First-principles data

With r2SCAN, we obtain for Si2SbAs in R3m a density of 3.96 g/cm³, an energy above competing phases of 107 meV/atom and a cohesive energy of 3.64 eV/atom. Calculations on Cr₂La₃N₆ in I4/mmm (non-spin-polarized) with PBE yield a density of 6.78 g/cm³, a cohesive energy of 5.80 eV/atom and a states at Fermi level of 0.64 per eV per atom.